Simulation summary

[r2SCAN+rVV10//rev-vdW-DF2] loss of one F atom from adsorbed Al(CH3)3F to the Ru(0001) surface, leaving Al(CH3)3* and F* (remark: this method puts whole depositions too far uphill; a bond is so stretched that an adsorbate may be little more than its pieces; a pose with a barely broken bond is lower): reaction energy (each species adsorbed separately) = 1.40 eV
[r2SCAN+rVV10//rev-vdW-DF2] the reaction AlH3Br* + MoO2Br* → MoHO2Br* + AlH2Br* on Mo(110) (remark: this method puts whole depositions too far uphill; a bond is so stretched that an adsorbate may be little more than its pieces): reaction energy (each species adsorbed separately) = 0.05 eV